Q: What does OFR2 give for Hg3 S1 Se1 Te2 Zn1 [Amm2]?
A: The alloy formation enthalpy from the Amm2 parent compounds Hg3ZnSe2Te2 and Hg3ZnS2Te2 is -3.472 meV atom⁻¹.